Q: What does r2SCAN+rVV10 give for the reaction SiCl2(g) + Cl* → SiCl3* (insertion in a surface bond) at a surface Si atom on Cl-covered Si(110) (1.25 nm² cell) (remark: includes the strain of a crowded layer)?
A: The d(Si–Si) at the TS (bond formed) is 2.52 Å, the TS distance between the Si and Cl atoms that become bonded is 2.18 Å, the TS bond length of the Si–Cl bond that is cleaved is 2.47 Å and the lower limit of the transition-state imaginary frequency is 157 cm-1.

Q: What does rev-vdW-DF2//r2SCAN+rVV10 give for the reaction [C4H9S]* + Ru(EtCp)2 → EtCp* + [C4H9S]Ru(EtCp) (Ru(EtCp)2 = bis(ethylcyclopentadienyl)ruthenium) at a full inhibitor layer of butanethiol (bound by BuSH + OH* → C4H9S* + H2O; 5.2 per nm²), less one molecule per cell, on amorphous InGaZnO4 with 6.9 OH/nm² (simulation cell cross-section 1.16 nm²) (remark: not checked against measurements; a lower path may exist; from a constrained structure, not a true saddle; one patch of a glass that a learned potential made; the slab has a lower form)?
A: The energy of the transition state with respect to the separated reactants is 3.85 eV and the transition-state energy relative to the adsorbed state is 4.50 eV.

Q: What does PW6B95-D3(BJ)//ωB97X-D3(BJ) give for the gas-phase silylation reaction SiH2Cl2 + SiH4 → SiH3SiH2Cl + HCl (remark: not checked against measurements)?
A: The enthalpy of activation at 298 K (singlet pathway, from separated reactants) is 220.4 kJ mol⁻¹.

Q: What does LAK + Landauer transport give for the hcp Ru(0001) / Pmmn Cu3Al(100) junction (listed from the bottom up, matched at 4:1 surface cells, strained by up to 2.6%, close-packed rows parallel) (remark: the same calculation in r2SCAN missed its lab check on sharp joins of pure metals; an idealized interface)?
A: The resistance-area product is 1.30 fΩ m², the mean electron reflectance for upward incidence from the lower Ru is 72.2 %, the average electron reflection probability on incidence from the upper Cu3Al is 53.0 % and the Landauer conductance per unit area is 0.4814 ×10¹⁵ S/m².

Task: estimate the hybrid DFT (HSE06) result for the Cl-vacancy pair (ClO–VO) in rutile SnO2 [P42/mnm] (in the lowest-lying minimum on its diffusion path) (remark: a rival form or path lies close; not checked against measurements).
Answer: lowest diagonal component of the elastic dipole tensor in its principal axes, for charge state +3 and a Fermi level at the valence band edge (positive if it swells the crystal) 10.2 eV, middle of the three eigenvalues of the elastic dipole P, charge state q = +3, Fermi level pinned at the VBM, P > 0 for expansion 16.7 eV and most positive principal value of the elastic dipole tensor for charge state +3, Fermi level pinned at the VBM (positive for an expansive defect) 22.2 eV

Q: What does r2SCAN-D4//ωB97X-D3(BJ) give for the product complex of the gas-phase ligand exchange GaF3 + AlI3 → GaF2I + AlFI2 (singlet) (remark: not checked against measurements)?
A: The ΔH(298 K) relative to separated reactants is -270.8 kJ mol⁻¹.

Task: estimate the PBEsol with a finer k-mesh on r2SCAN+rVV10 geometries result for a ferroelectric Pca2_1 Hf0.5Zr0.5O2(001) film sandwiched between W(110) electrodes under short-circuit conditions (8 cation planes thick, ordered alloy, bcc W strained to fit the film, abrupt single-domain model, polarization counted from cubic fluorite, with Ta in place of all the outermost cations and 1/2 O added for each outermost cation at its top interface, polarized away from the top interface) (remark: the same calculation in HSE06 missed its lab check).
Answer: electron barrier height for polarization directed away from the interface 1.69 eV, Schottky barrier for electrons ΦBn (P toward the contact) 1.71 eV, Φp (P pointing away from the interface) 2.40 eV and hole injection barrier at the electrode to which the polarization points 2.37 eV

Task: estimate the HSE06 on r2SCAN geometries result for a Zn atom (bonded to 4 O at 1.92 to 2.09 Å) in a-InGaZnO (In:Ga:Zn = 1:1:2) (quenched, defect-free, sample ID 3) (remark: such values missed their lab check; a learned potential made the glass).
Answer: ⁶⁷Zn quadrupole coupling C_Q (eQV_zz/h) 28.5 MHz